DFT results

a Si vacancy near the interface of SiO2 on 4H-SiC(1-100), 1.1 Å into the 4H-SiC from interface 2, at a site bonded to 3 C + 1 O / TASK (remark: one site in one model; a metastable level in HSE06; includes a wider rearrangement of the stack; its rebonding leaves an atom further out short of a bond; a broken-symmetry spin state; the same calculation in HSE06 missed its lab check) / E(-1/-2) − E_V in terms of the 4H-SiC valence band edge 1.89 eV